Simulation summary

- Mg2TaPt3 (P4/mmm): r2SCAN formation enthalpy -0.82 eV/atom
- tetragonal LiCuO (P4/mmm): r2SCAN+rVV10 bulk modulus B_0 97 GPa
- hexagonal Sr3CrSbO3 (P63/m): r2SCAN+rVV10 max. atomic moment 2.20 μB, net magnetization 0.00 T, energy gain of the FM state over the most stable alternative spin configuration -358 meV per magnetic atom
- hexagonal GdNbC2 (P63/mmc): r2SCAN formation energy with respect to competing phases 76 meV/atom, DOS(E_F) 0.23 per eV per atom
- tetragonal NiTeO4 (I41md): r2SCAN+U formation energy with respect to competing phases 35 meV/atom
- tetragonal ferric orthophosphate (I-4), start: r²SCAN: DFT (r2SCAN) starting DFT (r2SCAN) gap for G0W0 2.63 eV
- orthorhombic Tm3Pd4Ge4 (Immm): r2SCAN (remark: 4f moments left out) total magnetic moment per atom 0.00 μB/atom
- cubic Be4SiN4 (I213): r2SCAN theoretical density 2.97 g/cm³, formation energy with respect to competing phases 29 meV/atom, E_coh 5.61 eV/atom
- LaLu2O4I (Cmcm): PBE average volume per atom 17.1 Å³ per atom
- monoclinic CaMnSi2O6 (C2): r2SCAN+U formation enthalpy -3.01 eV/atom [lab value: CaMnSi2O6 (clinopyroxene, C2/c): formation enthalpy = -2947.2 kJ/mol (298 K)]
- tetragonal RbKCl (P4/nmm): r2SCAN+rVV10 total magnetic moment per atom 0.00 μB/atom
- tetragonal dipotassium monoxide (P42/mnm): PBE theoretical direct band gap 0.60 eV